DFT results

[PET-OMat-S (machine-learned potential)] Co2Ni7 (space group P-31m): elastic tensor component C44 = 84.03 GPa, isotropic Poisson ratio (VRH) = 0.283, v_L (polycrystal) = 5.966 km/s, polycrystalline transverse sound velocity = 3.284 km/s, θ_D^el = 493.5 K
[GFN1-xTB (tight binding)] NiIr7 (space group I4/mmm): elastic tensor component C44 = 75.40 GPa, isotropic Poisson ratio (VRH) = 0.323, v_L (polycrystal) = 3.825 km/s, polycrystalline transverse sound velocity = 1.954 km/s, θ_D^el = 264.9 K
[SevenNet-l3i5 (machine-learned potential)] NbRu5NiAl5 (space group I-4m2): elastic tensor component C44 = 67.20 GPa, isotropic Poisson ratio (VRH) = 0.356, v_L (polycrystal) = 6.147 km/s, polycrystalline transverse sound velocity = 2.904 km/s, θ_D^el = 404.6 K
[MACE-MPA-0 (machine-learned potential)] HgMg3Se2Te2 (space group R3m): elastic tensor component C44 = 11.10 GPa, isotropic Poisson ratio (VRH) = 0.339, v_L (polycrystal) = 3.542 km/s, polycrystalline transverse sound velocity = 1.750 km/s, θ_D^el = 185.2 K
[MACE-MPA-0 (machine-learned potential)] FePdS2 (space group P-6m2), on the lattice of VPdS2: elastic tensor component C44 = 28.39 GPa, isotropic Poisson ratio (VRH) = 0.287, v_L (polycrystal) = 4.064 km/s, polycrystalline transverse sound velocity = 2.223 km/s, θ_D^el = 291.0 K
[Stillinger-Weber (force field)] Hg2Zn3Se5 (space group R3m): elastic tensor component C44 = 19.19 GPa, isotropic Poisson ratio (VRH) = 0.325, v_L (polycrystal) = 3.731 km/s, polycrystalline transverse sound velocity = 1.901 km/s, θ_D^el = 217.5 K
[PET-OMat-S (machine-learned potential)] UPdBi2 (space group P4/nmm): elastic tensor component C44 = 19.17 GPa, frequency of the highest optical mode at Γ in the computed cell = 128.2 cm-1, isotropic Poisson ratio (VRH) = 0.353, v_L (polycrystal) = 2.753 km/s, polycrystalline transverse sound velocity = 1.311 km/s, θ_D^el = 149.5 K
[DFT (PBEsol)] beta1-Ni3Si: elastic tensor component C44 = 148.2 GPa, isotropic Poisson ratio (VRH) = 0.288, v_L (polycrystal) = 6.992 km/s, polycrystalline transverse sound velocity = 3.817 km/s, θ_D^el = 581.3 K